Computed values

As measured, AlN (P63mc) has an ionisation energy of 9.5 eV (air-exposed epitaxial film, unchanged after sputter and anneal, synchrotron ARUPS). As measured, AlN (wurtzite, P63mc) has an electron affinity of 1.9 eV (298 K).
Task: estimate the DFT (r2SCAN) result for the (10-10) surface of AlN.
Answer: semilocal ionisation energy 6.19 eV and semilocal electron affinity 1.31 eV